Within optB88-vdW//rev-vdW-DF2, the dissociation of adsorbed BHCl₂ into adsorbed BHCl and Cl on Rh(111) (remark: the same calculation in rev-vdW-DF2 missed its lab check; further bonds break past the saddle) is found to have an activation barrier from the adsorbed reactant of 0.12 eV and an energy of the transition state relative to the gas-phase reactant of -1.50 eV. Within optB88-vdW//rev-vdW-DF2, the bond-breaking step that turns adsorbed N(CH₃)₂ into adsorbed CH₃NCH₂ plus hydrogen adatom on Al/Ni-terminated NiAl(110) (remark: the same calculation in rev-vdW-DF2 missed its lab check) is found to have an activation barrier from the adsorbed reactant of 0.93 eV. the dissociation of adsorbed CHCHCHCHCCHC into adsorbed CCHCHCHCCHC and H on Ru(101̄1) was studied in r2SCAN+rVV10//rev-vdW-DF2 (remark: the same calculation in rev-vdW-DF2 missed its lab check), where its activation barrier from the adsorbed reactant equals 0.20 eV. Mo(NH₃)(CO)₂* dissociation to Mo(NH₂)(CO)₂* and H* on the Mo/N termination of β-Mo₂N(001) was studied in RPBE//rev-vdW-DF2 (remark: the surface itself rearranges), where its activation barrier from the adsorbed reactant equals 1.15 eV. Within optB88-vdW//rev-vdW-DF2, the reaction NiO(EtCp)* → Ni(EtCp)* + O* on Ni(111) (remark: the same calculation in rev-vdW-DF2 missed its lab check) is found to have an activation barrier from the adsorbed reactant of 0.17 eV. Within rev-vdW-DF2, the reaction N2* → 2 N* on Ni-terminated δ-Ni2Si(100) (axes b < a < c) (remark: this method missed its lab check; a much lower path may exist) is found to have an activation barrier from the adsorbed reactant of 2.52 eV and an energy of the transition state relative to the gas-phase reactant of 1.62 eV. Within RPBE//rev-vdW-DF2, the reaction Mo(C6H6)2* → Mo(cyclo[CCHCHCHCHCH])(C6H6)* + H* on Mo(110) precovered with 11.4 O per nm² (1.75 nm² cell) (remark: includes a transfer of charge that depends on the cell, and is probably overstated; the layer has a lower arrangement that the search missed; the barrier may be too high, as the path starts above the reactants' lowest state; the layer rearranges into a higher form than its reference, and a lower one may exist) is found to have an activation barrier from the adsorbed reactant of 2.17 eV. the reaction Ir(acac)3* → Ir(CH3C(O)CC(CH3)O)(acac)2* + H* on Ir(111) precovered with 1.9 acac per nm² (1.61 nm² cell, acac: acetylacetonate) was studied in RPBE//rev-vdW-DF2 (remark: the barrier may be too high, as the path starts above the reactants' lowest state; the reactant is unbound in this method, so this means little), where its activation barrier from the adsorbed reactant equals 4.11 eV. the splitting of surface-bound CH₃CH into surface-bound CH₂CH and one hydrogen adatom on the nickel/silicon-terminated (010) face of NiSi (b the shortest axis, c the longest) was studied in rev-vdW-DF2 (remark: this method missed its lab check; the barrier may be too low, as DFT didn't follow the whole path), where its activation barrier from the adsorbed reactant equals 1.09 eV. Within optB88-vdW//rev-vdW-DF2, the reaction CH3C* → CH2C* + H* on Si/Ti-terminated C54-TiSi2(131) (axes a < b < c) (remark: the same calculation in rev-vdW-DF2 missed its lab check) is found to have an activation barrier from the adsorbed reactant of 0.61 eV. Within RPBE//rev-vdW-DF2, the fragmentation of adsorbed Al(C₂H₅)₃Br into Al(C₂H₅)₂Br and C₂H₅ adspecies on Al-terminated Al₃Ti(110) (remark: only an estimate, as no saddle converged; a reactant or product has no intact minimum) is found to have an activation barrier from the adsorbed reactant of 0.33 eV. SiHCl₃* → SiHCl₂* + Cl* on the Si-terminated (101̄1) surface of hexagonal MoSi₂ was studied in RPBE//rev-vdW-DF2 (remark: the saddle is mainly another motion than the bond's breaking; further bonds break past the saddle; the reactant is unbound in this method, so this means little), where its activation barrier from the adsorbed reactant equals 0.68 eV.